First-principles data

When the reaction SiH2(g) + H* → SiH3* (insertion in a surface bond) at a surface Si atom at a step's edge on H-covered 4H-SiC(000-1) with bilayer steps (2.62 nm² cell) is calculated with ωB97M-V//r²SCAN+rVV10 with a CCSD(T) cluster correction (remark: not checked against measurements; a structure isn't fully relaxed), the binding energy before reaction (negative if bound) is -0.92 eV and the energy of the product relative to the separated reactants is -2.38 eV. When the reaction C4H11OSi* + H2O → SiMe3(OMe) + OH* at a full inhibitor layer of methoxytrimethylsilane (bound by SiMe3(OMe) → SiC4H11O* + ½ H2; 2.5 per nm²) on clean Ru(0001) surface (lateral cell area 1.57 nm², under 10 Pa of gas) is calculated with transition-state theory on r²SCAN+rVV10 (remark: this method missed its lab check on layers' densities and losses; includes a rearrangement of the surface; some of the layer's molecules broke further as it was packed; the loss may only thin the layer), the log10 of the net rate per site in s⁻¹ at 150 °C, ignoring competing reactions is -2.6, the log10 of the net rate per site in s⁻¹ at 250 °C, ignoring competing reactions is -1.7, the log10 of the net rate per site in s⁻¹ at 350 °C, ignoring competing reactions is -1.1 and the log10 of the net rate per site in s⁻¹ at 450 °C, ignoring competing reactions is -0.6. We ran TASK on r²SCAN geometries on SnO₂ (P42/mnm) doped on the Sn site at an atomic ratio Sb/(Sb + Sn) = 3.12% (8.6×10²⁰ cm⁻³) (non-SOC calculation, ordered array of neutral impurities, host at its undoped r2SCAN lattice constants) (remark: not checked against measurements) and found that its doped-to-undoped band velocity ratio at the Fermi surface, corrected for supercell band folding is 0.99, its unfolded-band spectral weight at k_F is 91 %, its Sb contribution to the band at the Fermi level is 8.1 % and its pre-doping band weight on the replaced atom at E_F is 1.7 %. We ran transition-state theory on HSE06-D3(BJ)//r²SCAN+rVV10 on the reaction SiH3CH3(g) → SiH2CH3* + H* (dissociative adsorption) at the two atoms of one dimer (bare Si and bare Si) on bromine-passivated (2×1) reconstruction of the silicon (001) surface, outside the reaction site (slab model with a 2.36 nm² lateral cell) (remark: r2SCAN+rVV10 missed its lab check on barriers) and found that its log10 of the gas-surface reaction rate in s⁻¹ per free site at a reactant gas pressure of 1 Torr and 600 °C is 4.7, its log10 of the gas-surface reaction rate in s⁻¹ per free site at a reactant gas pressure of 1 Torr and 800 °C is 4.2, its log10 of the gas-surface reaction rate in s⁻¹ per free site at a reactant gas pressure of 1 Torr and 1000 °C is 3.9, its log k (base 10, s⁻¹) referenced to the adsorbed state, T = 400 °C is 10.5, its log k (base 10, s⁻¹) referenced to the adsorbed state, T = 600 °C is 11.0 and its log k (base 10, s⁻¹) referenced to the adsorbed state, T = 800 °C is 11.3. When the gas-phase dissociative electron attachment e⁻ + SnMe3(vinyl) → SnMe3⁻ + C2H3 is calculated with CCSD(T)//ωB97X-D3(BJ) (remark: not checked against measurements), the 0 K thermochemical limit for the reaction is 1.74 eV. We ran r2SCAN on the R3m phase of InGaZnO₄ with zirconium impurities occupying 4% of the gallium lattice sites (4.9×10²⁰ per cm³) (undoped r2SCAN cell shape and volume, crystal with Ga layers distinct from Zn layers, periodically placed neutral dopants) (remark: not checked against measurements) and found that its mean linear eigenstrain of the cell is 0.227 %, its lattice strain Δc/c₀ at zero stress is 0.222 %, its strain normal to the c axis if the cell were allowed to relax is 0.230 %, its Δa/a per unit doping concentration is 4.64 Å³ and its computed lattice-strain contribution to the doping-induced band gap change is -0.026 eV. We ran HSE06//r²SCAN+rVV10 on a rearranged form of bare β-Ga2O3(010), after adsorbing 10.2 HCl per nm² (1.37 nm² cell) (remark: a rebuilt layer, which a real surface needn't reach) and found that its E_VBM − E_vac for the upper half of the slab is -8.59 eV and its LUMO energy of the top half of the slab with respect to the vacuum level is -3.65 eV. When an O atom (neighbours In at 2.18 Å (which has 5 O), In at 2.19 Å (6 O), In at 2.25 Å (5 O), In at 2.42 Å (6 O); 3.49 Å from the defect) at an O vacancy (charge +1; the missing O was bonded to 1 In and 2 Zn; nearest metals Zn at 1.8 Å, In at 2.0 Å, Zn at 2.3 Å, In at 3.1 Å and In at 3.6 Å) in amorphous InZnO_x (In/Zn = 5/1) is calculated with r2SCAN (remark: not checked against measurements; a learned potential made the glass; it may ionize in a larger cell; this form is never the stable one in HSE06), the ¹⁷O Fermi contact term is -35.2 MHz, the smallest-magnitude principal component of the oxygen-17 hyperfine interaction is -25.6 MHz, the oxygen-17 principal hyperfine parameter A of intermediate magnitude is -25.7 MHz and the ¹⁷O HFC tensor principal value of greatest magnitude is -54.2 MHz. When a C atom (in C4H8O; bonded to 2 H and 2 C; one of 2 alike) of reacted butanal (turned into C5H11O (with CH3 from the slab, on Si)) on CH₃-functionalized a-SiO₂ with 4.1 Si-CH₃ sites per nm² (surface coverage 0.69 nm⁻²) is calculated with r²SCAN ΔSCF on r²SCAN+rVV10 geometries (remark: its lab check passed, but had no case like this; one small patch, and a learned potential made the glass; other products may be lower), the C 1s XPS peak position on a binding-energy scale zeroed at the adsorbate-free surface's vacuum level and calibrated with one measured line is 289.40 eV. When a Ga atom (bonded to 4 O; 3.87 Å from the defect) (the higher in shift of 2 such) at an O vacancy holding one H (charge +1; as H on metal; the missing O was bonded to 2 In and 1 Zn; nearest metals Zn at 1.8 Å, In at 2.1 Å, In at 2.1 Å, Ga at 3.3 Å and Zn at 3.5 Å) in amorphous phase of InGaZnO₄ (3 K/ps quench) is calculated with r2SCAN (remark: not checked against measurements; a learned potential made the glass; without the cell's charged background, about 0.2 eV higher per unit of positive charge; with the core hole its sign may differ), the initial-state gallium 1s core-electron binding energy minus its mean value in the film without defects is 0.38 eV and the initial-state Ga 1s core-level binding energy shift relative to the same atom in the defect-free structure is 0.15 eV. When Ba5 Ga5 Pb1 (P6̄m2, No. 187) (DFT-r2SCAN optimised crystal structure) is calculated with LAK, the areal ballistic conductance for transport normal to the (0001) plane is 0.157 ×10¹⁵ S/m², the areal ballistic conductance for transport normal to the (101̄0) plane is 0.194 ×10¹⁵ S/m², the areal ballistic conductance for transport normal to the (112̄0) plane is 0.206 ×10¹⁵ S/m² and the areal ballistic conductance for transport normal to the (101̄1) plane is 0.204 ×10¹⁵ S/m². We ran LAK on r²SCAN geometries on a Zn atom (bonded to 4 O; 3.19 Å from the defect) at interstitial H (charge -1; as a hydroxyl; nearest metals Ga at 2.4 Å, Zn at 2.5 Å, Zn at 2.6 Å, Ga at 2.8 Å and Ga at 3.0 Å) in a-InGaZnO (In:Ga:Zn = 1:1:4) (remark: such values missed their lab check; a learned potential made the glass; it may ionize in a larger cell; metals trap two of the electrons, and in HSE06 such forms are almost never as stable as charge +1) and found that its ⁶⁷Zn quadrupole coupling C_Q (eQV_zz/h) is -17.2 MHz. We ran rev-vdW-DF2 on the reaction CpH* → (Cp)* + H* on N-terminated ε-TaN(10-11) (remark: this method missed its lab check) and found that its activation energy from the adsorbed reactant is 1.32 eV and its E_TS − E(gas-phase reactant) is -1.36 eV. We ran HSE06 on near-interfacial interstitial H in a stack of nitrided SiO₂ on the polar faces of 4H-SiC (1.2 Å into the amorphous SiO2 from interface 2, the C face, (000-1), of 4H-SiC against nitrided SiO2, bonded to 1 N at charge +1, bonded to 1 O at charge -1) (remark: one site in one model; the H stays a proton, with its electrons on the stack's own atoms; its depth differs with its charge; this method missed its lab check) and found that its thermodynamic charge-state transition energy (+1/-1) measured from the valence band top of 4H-SiC is 2.13 eV, its depth of the +1/-1 charge transition level below the conduction band edge of 4H-SiC is 1.01 eV, its defect level (+1/-1) above E_V of a-SiO₂ is 4.41 eV and its E_C − E_t (+1/-1, a-SiO₂) is 3.07 eV. When the gas-phase reaction Al(MeCp)I2 → Al(MeCp)I + I is calculated with rev-vdW-DF2//PBE0-D3(BJ) (remark: not checked against measurements), the ΔH_298K of reaction is 289.8 kJ mol⁻¹. When an O vacancy holding one H (charge 0; as H on metal; the missing O was bonded to 1 In, 1 Ga and 1 Zn; nearest metals Ga at 1.7 Å, In at 1.8 Å, Zn at 2.1 Å, Ga at 3.5 Å and Zn at 3.6 Å) in amorphous In-Ga-Zn oxide (In:Ga:Zn = 1:4:1) is calculated with HSE06 (remark: not checked against measurements; a learned potential made the glass; it may ionize in a larger cell), the relative energy E_rel (zero at the mean of the two neighboring charge states, positive for a never-stable form) is 0.78 eV.